* SiOCN glass (H atomic fraction 11%, model stoichiometry Si40O40N18C10H14), reaction Si-O + H2O → Si-OH + H-O of one molecule with one Si-O bond, at one 1.68 Å bond picked for a low transition state, with the attacked Si bonded to 2 O and 2 C, and the leaving O to 2 Si at an angle of 133° to the bond: PBE0-D3(BJ) on r2SCAN+rVV10 geometries (remark: barely checked against measurements; the glass is a bond-switching model; probably about 0.2 eV too low, to judge by coupled cluster on molecules; the attacked bond doesn't fully break) transition-state energy (relative to the free gas and the empty glass) 0.43 eV, activation barrier (from the molecule's lowest state beside the bond) 0.66 eV
* pristine molybdenum (110) substrate, C atom (bonded to 3 H and C) of intact adsorbed acetic acid, coverage 0.89 per nm²: r2SCAN+rVV10 shortest bond length C-H 1.09 Å, longest bond length C-H 1.10 Å, bond length C-C 1.50 Å, height above the adsorbate-free surface's top heavy atom 3.4 Å
* elementary step Al(CH3)2ClF* + * → Al(CH3)2F* + Cl* on Al3Ta(110) with Al termination: r2SCAN+rVV10//rev-vdW-DF2 (remark: this method puts whole depositions too far uphill) reaction energy (each species adsorbed separately) -0.08 eV
* lanthanum substituted on the hafnium site at the 180° domain wall on (100) in ferroelectric Pca2_1 HfO2, with the tetragonal pattern kept and the polar layers in register, charge -1, defect at (0.5, 0, 0.5) of the non-polar parent's cell, one defect per 51 Å² of wall, wall moving with oxygen staying in its cation tetrahedron: r2SCAN on r2SCAN+rVV10 geometries (remark: not checked against measurements; depends on the cell's width) barrier for the same area of wall without the defect 0.321 eV
* single Nb adatom on free-standing monolayer h-BN with a six-atom ring vacancy: rev-vdW-DF2 on r2SCAN+rVV10 geometries (remark: the same calculation in r2SCAN+rVV10 missed its lab check) binding energy (at its deepest site, against the free atom, positive if bound) 7.52 eV, energy relative to an adatom on the pristine sheet (at its deepest site) -6.49 eV
* the gas-phase dissociative electron attachment e⁻ + Ir(SiH3)(CO)2 → Ir(CO)2 + SiH3⁻: PBE0-D3(BJ)//ωB97X-D3(BJ) (remark: not checked against measurements; includes a large, rough spin-orbit shift) thermochemical threshold energy at 0 K 1.49 eV
* an isolated pair of neutral Ba and Bi atoms, lowest electronic state found, spin-unrestricted: scalar-relativistic ωB97M-V (remark: unlike r2SCAN's) net number of unpaired spins (0.7 Å apart) 3
* amorphous HfO2 with 6.7 OH/nm², reaction MoO2Cl2 → MoO2Cl* + Cl* at a full inhibitor layer of ethanol (bound by EtOH + OH* → C2H5O* + H2O; 5.9 per nm²), 1.19 nm² cell: HSE06-D3(BJ)//r2SCAN+rVV10 (remark: not checked against measurements; one patch of a glass that a learned potential made) transition-state energy (relative to the separated reactants) 0.32 eV, activation barrier (from the adsorbed state) 1.06 eV, shift of the transition-state energy by the inhibitor (inhibited less uninhibited surface, each at its best site) 2.16 eV, reaction energy (from the separated reactants to the adsorbed products) 0.26 eV
* the gas-phase dissociation SiEt(OMe)3 → Si(OMe)3 + C2H5: PBE0-D3(BJ)//ωB97X-D3(BJ) (remark: not checked against measurements) bond dissociation energy at 0 K 3.78 eV
* CaPtIn (space group #62), r2SCAN structure, axes b < a < c: HSE06 + Boltzmann transport with a constant mean free path (remark: not checked against measurements) transverse orbital magnetoresistance Δρ/ρ (averaged over three axes, with field times mean free path at 100 T nm) 3.2 %, transverse orbital magnetoresistance Δρ/ρ (averaged over three axes, with field times mean free path at 1000 T nm) 61 %, longitudinal orbital magnetoresistance Δρ/ρ (averaged over three axes, with field times mean free path at 100 T nm) 1.6 %, longitudinal orbital magnetoresistance Δρ/ρ (averaged over three axes, with field times mean free path at 1000 T nm) 25 %
* aqueous oxidation of the Si-H bond of Si(NH2)3-H (a cluster model of hydrogen-rich nitride or polysilazane) by H2O2, 3 further explicit waters, etchant at 1 mol/L, an alternative to the lowest path found, multistep oxidation: ωB97M-V/SMD//B3LYP-D4 (remark: this method missed its lab check; the vibrations don't confirm a saddle; probably too high, as this functional overestimates saddles with a long O-O bond) Gibbs energy barrier at 25 °C (largest rise from the reactants or any minimum reached first) 82.0 kJ/mol
* reaction cod* + O* → cyclo[CCH2CH2CHCHCH2CH2CH]* + OH* on Rh(211), cod: 1,5-cyclooctadiene: rev-vdW-DF2 (remark: not checked against measurements) reaction energy (each species adsorbed separately) -0.33 eV